DFT results

amorphous mixed oxide of indium, gallium and zinc in the atomic proportions 1:2:1, O atom (neighbours Ga at 1.82 Å (which has 4 O), Ga at 1.86 Å (4 O), Zn at 2.05 Å (4 O); 2.8 Å from the defect) at an O vacancy with one H 3.3 Å away (charge -1; as H on metal; the missing O was bonded to 2 Ga and 1 Zn; the metals nearest to the vacant site are In at 1.5 Å, Ga at 1.8 Å, Zn at 2.1 Å, In at 3.2 Å and Ga at 3.3 Å) by HSE06 ΔSCF on r2SCAN geometries (remark: not checked against measurements; a learned potential made the glass; metals trap two of the electrons, and in HSE06 such forms are almost never as stable as charge +1; without the cell's charged background, about 0.2 eV higher per unit of positive charge) => XPS chemical shift ΔE_b of the O 1s level relative to its mean in the defect-free film -0.25 eV
single Hf_Si substitutional defect in the first atomic layer of C54-TiSi2(131) with mixed Si/Ti termination, axis convention a < b < c by r2SCAN+rVV10 on rescaled rev-vdW-DF2 geometries (remark: the same calculation in rev-vdW-DF2 missed its lab check on pure metals) => Hf-for-Si substitution energy vs. solid hafnium and silicon 1.25 eV, segregation energy ΔE_seg referenced to a like site 4.6 Å beneath the surface (negative values favour this site) -0.01 eV
aqueous conversion of [Zn(C5H10NO2S)(H2O)3]⁺ (octahedral, singlet, ligand bound by 1 amine N, 1 carboxyl O and 1 thioether S) to [Zn(C5H10NO2S)(H2O)2]⁺ (square pyramidal, singlet, ligand bound by 1 amine N, 1 carboxyl O and 1 thioether S), balanced by liquid water; ligand, in any protonation state: L-methioninate by ωB97M-V/SMD//B3LYP-D4 with no outer waters (remark: not checked against measurements) => Gibbs energy change under standard-state conditions at 25 °C 5.3 kJ mol⁻¹
ordered Mg0.125Zn0.875Se in F-43m, #216, As interstitial, ordered alloy, elemental reference states for all atomic chemical potentials by r2SCAN with HSE06 band edges (remark: a lower state may be missing; not checked against measurements) => formation energy (E_F = E_g/2) 3.32 eV, q minimizing the formation energy E_f(q) at E_F = E_g/2 above the VBM 1 e
rhodium silicide in Pnma, #62, He hopping between interstitial positions, along the migration path, He displaces a host Si atom and occupies its site by r2SCAN meta-GGA (remark: not checked against measurements) => migration energy for three-dimensional diffusion excluding zero-point energy 1.22 eV, ZPE-corrected migration barrier for 3D diffusion 1.16 eV
Cl transfer to the surface (SiCl4* → SiCl3* + Cl*) on the Si-terminated (112) slab of tetragonal MoSi2 with a preadsorbed F layer of 14.5 atoms nm⁻², slab cell with a surface area of 1.24 nm² by r2SCAN+rVV10//rev-vdW-DF2 (remark: the same calculation in rev-vdW-DF2 missed its lab check on clean surfaces' barriers; the layer has a lower arrangement that the search missed; the saddle has no imaginary mode on a rigid slab; the surface itself rearranges; may include a further rebuilding of the surface; the saddle is mainly another motion than the bond's breaking) => energy of the activated complex relative to the reactant in the gas phase 2.86 eV, coverage-induced shift of the transition-state energy from its clean-surface value, both relative to the gas phase 2.33 eV
wurtzite gallium nitride in P6_3mc, #186, P–Ge defect pair (P_N–Ge_Ga), charge +1, Cs symmetry, atom: the defect's P, with 1 Ge and 3 Ga as neighbours by r2SCAN meta-GGA => largest principal self-force constant with all other atoms frozen 23.8 eV/Å², middle eigenvalue of the on-site force-constant matrix with all other atoms held fixed 21.7 eV/Å², smallest eigenvalue of the on-site force-constant matrix with all other atoms held fixed 20.9 eV/Å²
vanadium nitride in P-6m2, #187, vacancy-mediated Li diffusion, on the V sublattice, in a pair with one V vacancy by PBEsol on r2SCAN geometries (remark: not checked against measurements; a structure wasn't relaxed in its final electronic state; activation energies built on it missed their lab check) => in-plane migration barrier, (001) plane 2.16 eV, upper limit on the migration energy for diffusion in all three dimensions 3.32 eV, highest saddle-point energy for solute jumps, relative to the most stable solute–vacancy pair 0.51 eV
gaseous RhH(CH2CHCH2)(SH)(CO)2 by ωB97X-D3(BJ) (remark: a species has a lower, rearranged form) => μ_tot 3.87 D
2H-aluminum nitride, Pt at the Al position, charge +1, spin 1, about C3v symmetry, nucleus: Al with 4 N at 1.87 to 1.91 Å, 2.99 Å from the atom with the most spin, mean of 3 alike by r2SCAN on HSE06 geometries (remark: the isotropic part lacks core polarization) => isotropic ²⁷Al HFCC -4.36 MHz, axial part b of the aluminum-27 hyperfine interaction (A∥ = A_iso + 2b) 0.41 MHz
diniobium nitride in P-31m, #162, dissolved Ca, element-rich limits at μ_i = μ_i(pure element) or where a vacancy formation energy reaches zero, other compounds neglected by PBEsol on r2SCAN geometries (remark: the same calculation in r2SCAN missed its lab check) => activation energy for Nb-vacancy-mediated diffusion at equilibrium under Nb-rich conditions, referenced to the most stable site 6.46 eV, equilibrium activation energy Q for diffusion via Nb vacancies in the N-rich limit, measured from its lowest-energy site 4.85 eV
CH2CHNH2 surface species on a Ni2Al3(10-11) slab with aluminum termination by rev-vdW-DF2 (remark: this method missed its lab check) => ΔE_ads (negative for stable adsorption) -2.29 eV, formation energy taking CH4(g), NH3(g) and H2(g) as reference states 0.50 eV
H/NiSi(010) (Ni–Si-terminated surface), axes b < a < c, the most weakly bound atom of an adsorbed layer of 10.4 H atoms/nm² (6 per cell), with the others left on the surface, most stable site by rev-vdW-DF2 => maximum displacement of a substrate atom due to all H atoms in the supercell 0.14 Å, total host strain energy E_strain from all H atoms in the cell 0.35 eV
amorphous InGaZnO4 slab bearing 6.9 OH per square nanometer of surface, band of the Si-Cl stretch of Cl bonded to Si (the lower in wavenumber of 2 such; one mode per cell) at the reacting site after the step O-Si(SiCl3)Cl2* + H2O → O-Si(SiCl3)Cl(OH)* + HCl (earlier: Si2Cl6 binds at O-H and loses Cl as HCl; SiCl3 = trichlorosilyl), 1.2 nm² per periodic cell by rev-vdW-DF2 (remark: one small patch, and a learned potential made the glass; the product may have lower forms) => mean bond length ⟨r⟩ of the stretching bonds 2.125 Å
rock salt AlN with Mg on 37.5% of the cation sites and W on 12.5% of the cation sites, stress-free, one quasi-random Al24Mg18W6N48 cell by r2SCAN+rVV10 (remark: this method missed its lab check) => energy difference from the wurtzite phase, E − E_wurtzite -35.6 meV per formula unit
SiMe3(NHSiMe3) adsorbed on a free monolayer of WSe2, coverage 0.66 per nm², intact by r2SCAN+rVV10 => net Bader charge of the adsorbate -0.02 e, adsorption-induced vacuum level shift 0.02 eV
NH3 adsorbed on the Al/Cu-terminated (001) surface of η2-CuAl, indexed with b < c < a by rev-vdW-DF2 (remark: this method missed its lab check) => ΔE_ads (negative for stable adsorption) -1.12 eV
Si(100)-(2×1), with one H on each dimer atom, band of the C-C stretch of CH bonded to two C and Hf (mixed with the bend of CH bonded to two C and Hf; C-C stretch of CH3 bonded to C; the 3rd highest in wavenumber of 3 such; one mode per cell) at the reacting site after the step Si-H* + Hf(MeCp)2Me(OMe) → Si-Hf(MeCp)2(OMe)* + CH4, 1.2 nm² cell by r2SCAN+rVV10 (remark: not checked against measurements; the product may have lower forms) => per-cell infrared absorption intensity for light polarized normal to the surface 0.0 km/mol
Si–O bond cleavage in SiF3-OSiH3 (a cluster model of SiO2) by F⁻ in aqueous solution, 4 additional explicit water molecules, 1 M etchant, associative mechanism by ωB97M-V/SMD//B3LYP-D4 (remark: this method missed its lab check) => ΔG for forming the first intermediate, an adduct, from the separate reactants at 25 °C -32.9 kJ mol⁻¹, Gibbs energy of the Si–O bond-forming transition state (TS2) at 25 °C measured from the reactants at infinite separation -17.1 kJ mol⁻¹, ΔG of the second intermediate vs. separated reactants (adduct, 25 °C) -33.1 kJ mol⁻¹, G(INT3, adduct) − G(separated reactants) at 25 °C 0.8 kJ mol⁻¹, Gibbs free energy of the fourth intermediate (adduct) relative to the separated reactants at 25 °C -14.8 kJ mol⁻¹, G_rel of the 5th TS (Si-O bond scission, T = 25 °C, referenced to separated reactants) -10.4 kJ mol⁻¹
the transition state of the gas-phase ligand exchange SiH2I2 + SiH2I2 → SiHI3 + SiH3I, singlet path by ωB97X-D3(BJ) => forming Si–H bond length 1.63 Å, Si–H Mayer bond order (forming bond) 0.42
dimolybdenum nitride in I4_1/amd, #141, Re interstitial by r2SCAN meta-GGA (remark: not checked against measurements; the host's order may not be its lowest; the perfect host can distort, which makes this less sure; the ideal crystal is unstable in this method; a lower, disordered structure isn't counted) => solution energy of Re relative to bulk Re 6.58 eV
polar Pca2₁ Hf0.5Zr0.5O2 containing Sr on 3.12% of cation sites together with compensating O-site vacancies on 1.56% of O sites, uniform cation-plane-crossing switching path through Pbcm (oxygen crosses), (111) film, ε_biax = +2%, one quasirandom Zr16Hf15SrO63 cell by r2SCAN+rVV10 (remark: not checked against measurements) => energy barrier to polarisation reversal, ΔE_b 155.2 meV per formula unit, ΔE between final and initial polarization states, E_final − E_initial, with dopants kept on their original sites 0.3 meV per formula unit, P_s along c (ΔP/2) 68.9 μC cm⁻², out-of-plane spontaneous polarization 39.2 μC cm⁻²
alpha-alumina, N–Hf defect pair (N_O–Hf_Al), charge +1, spin 1/2, about C1 symmetry, nucleus: Al with 5 O at 1.81 to 2.04 Å and 1 N at 1.93 Å, 1.93 Å from the atom with the most spin by HSE06 hybrid DFT (remark: the isotropic part lacks core polarization) => smallest-magnitude principal value of the ²⁷Al hyperfine tensor -20.2 MHz, intermediate-magnitude principal value of the ²⁷Al hyperfine tensor -24.1 MHz, ²⁷Al principal hyperfine constant A_ii (largest in magnitude) -24.2 MHz
V_O with H and F added, near the amorphous SiO2/amorphous InGaZnO4 interface, at a depth of 1.2 Å in amorphous InGaZnO4 from interface 2 by r2SCAN meta-GGA (remark: one site in one model; includes a wider rearrangement of the stack; a lower structure may be missing; not checked against measurements) => H + F binding energy vs. free atoms, positive when bound, at fixed charge state +2 8.56 eV, energy released on binding free H and F atoms, Fermi level at the valence band maximum of amorphous InGaZnO4 8.56 eV, energy released on binding a free H atom and a free F atom, E_F at mid-gap of a-InGaZnO4 8.56 eV
bare monoclinic ZrO2(001), ordered monolayer of the carboxylic acid C5H10O2 (R-COOH → RCOO* + H*, R = butyl, H* on a surface anion), 2.48 molecules per nm², 2 per cell by rev-vdW-DF2 (remark: includes a rearrangement of the surface) => number of gauche defects in the tails 0 per cell, average number of molecule–surface bonds 2 per molecule, average adsorbate–substrate bond length d(O–Zr) 2.20 Å
bare NiAl(110), ordered monolayer of the thiol C6H5F9S (R-SH → RS* + ½ H2, R = 1H,1H,2H,2H-perfluorohexyl), 3.46 molecules per nm², 2 per cell by BEEF-vdW on rev-vdW-DF2 geometries (remark: this kind of calculation missed its lab check; such changes were mostly too negative) => ΔΦ 0.18 eV
P_Si–H complex near the interface between SiO2 and the polar faces of 4H-SiC, depth 5.8 Å in the 4H-SiC, SiO2 on Si-face (0001), interface 1 by HSE06 hybrid DFT (remark: one site in one model; a metastable level; the passivant doesn't stay bonded at the defect; this method missed its lab check) => position of the +2/+1 charge transition level relative to the valence-band maximum of 4H-SiC 2.06 eV, position of the +1/0 charge transition level relative to the valence-band maximum of 4H-SiC 0.69 eV
F-covered monoclinic HfO2(-111), 18.3 F atoms/nm², ligand transfer F* + SiFCl3 → Cl* + SiF2Cl2, which hands Cl to a top Hf atom (originally bonded to 5 F and 3 O), 1.31 nm² slab cell by r2SCAN+rVV10 (remark: the starting site has a lower form; the surface is metastable, as it has a lower form) => Bader charge of the reacting Hf atom at the transition state 2.81 e, Bader charge of the reacting F atom at the transition state -0.83 e, Bader charge of the reacting Si atom at the transition state 3.15 e, Bader charge of the reacting Cl atom at the transition state -0.67 e
Pb solute atom at the Σ9 (114) symmetric tilt grain boundary about the [1-10] axis in body-centred cubic Mo, solute on the Mo site 2.1 Å away from the interface plane, boundary area of 0.84 nm² per solute atom by r2SCAN meta-GGA (remark: this method missed its lab check) => E_seg vs. substitutional solute in bulk Mo (E_seg < 0: segregation favored) -0.98 eV
antiferrodistortive strontium titanate, vanadium at the Ti position, charge 0, spin 1/2, about C1 symmetry, nucleus: Ti with 6 O at 1.87 to 2.05 Å, 3.87 Å from the atom with the most spin, mean of 2 alike by HSE06 hybrid DFT (remark: hardly checked against measurements for such a metal; some of the distortion may be the host's own) => ⁴⁷Ti Fermi contact term a_iso 1.07 MHz, ⁴⁷Ti anisotropic hyperfine coupling b (A∥ = a + 2b) 0.11 MHz
4H-silicon carbide in P6_3mc, #186, O–Ti defect pair (O_i–Ti_Si), 4H polytype, charge +1, spin 1/2, on the quasi-cubic site of Si, about Cs symmetry, nucleus: Ti with 1 O at 1.93 Å and 5 C at 1.97 to 2.83 Å, part of the defect, 2.35 Å from the atom with the most spin by DD-PBE0 on HSE06 geometries (remark: transition-metal guests' couplings missed their lab check; the orbital term is left out, and may be large) => ⁴⁷Ti anisotropic hyperfine coupling b (A∥ = a + 2b) 2.51 MHz
rutile tin dioxide, Hf interstitial, in the lowest-energy configuration along its migration path by r2SCAN meta-GGA (remark: not checked against measurements) => relaxation volume for q = +4, E_F at the VBM 17.0 Å^3, trace of the relaxation volume tensor for q = +4, E_F at the CBM 51.3 Å^3